Calculated properties

Formula, Symmetry, Theory, Direct-transition absorption onset at α = 1 × 10⁴ cm⁻¹ [eV], Calculated absorption edge offset above E_g [eV], Direct-transition absorption onset at α = 10 × 10⁴ cm⁻¹ [eV], Direct absorption coefficient at 589 nm [per μm], Maximum theoretical PV efficiency for a 0.5-micrometer-thick absorber (direct absorption only) [%]
BaBiCl6Li, "P312, no. 149", r²SCAN+rVV10 shifted to the HSE06 gap, 4.93, 0.02, 5.07, 0.00, 0.0
Al2O6W, "P42/mnm, no. 136", r²SCAN shifted to the HSE06 gap, 4.07, 1.02, 4.72, 0.00, 0.2